Computed values

| compound | case | theory | remark | reaction energy of the ligand uptake step [eV] |
|---|---|---|---|---|
| fluorinated monoclinic ZrO2(-111), with 18.0 F per nm² | reaction Zr* + F* + H2(g) → ZrH* + HF(g) at a top Zr atom (originally bonded to 6 F; already out on the surface, 6.4 Å from its lattice site), in a rebuilt form of the surface, 1.33 nm² cell | RPBE//r2SCAN+rVV10 | not checked against measurements; includes a rearrangement of the surface; the surface has many rebuilt forms, and lower ones may exist; the surface is metastable, as it has a lower form | 3.50 |